With r2SCAN+rVV10, we obtain for the reaction Y-O-H* + InMe3 → Y-O-InMe2* + CH4 (next cycle's ligand exchange; following O-H* + YCp3 → O-Y(C5H5)2* + CpH and then O-Y(C5H5)2* + H2O → O-Y(C5H5)(OH)* + CpH and then O-Y(C5H5)(OH)* + H2O → O-Y(OH)2* + CpH; the grafted Y is bonded to three O and one OH of the surface) on hydroxylated α-cristobalite SiO2(101) (single silanols, 4.9 OH/nm²) (1.63 nm² cell) (remark: a surface group had already gained or lost an atom, unlike in the equation; the reference surface relaxed to a lower form; the starting fragment isn't quite the equation's) an energy of the slab's highest occupied state with respect to vacuum prior to reaction of -6.71 eV, a slab ε_LUMO referenced to the vacuum level (before reaction) of -1.50 eV and a transition-state shift in the cell's outward dipole with respect to the surface before the reaction step of -0.30 e Å.